Calculated properties

| Compound | Case | Theory | Bader charge of the reacting P atom at the transition state [e] | Bader charge of the reacting H atom at the transition state [e] |
|---|---|---|---|---|
| diamond(001)-2×1, otherwise covered with H | reaction PH3(g) → PH2* + H* (dissociative adsorption) at the two atoms of one dimer (bare C and bare C), 1.01 nm² supercell | r2SCAN+rVV10 | 1.01 | -0.02 |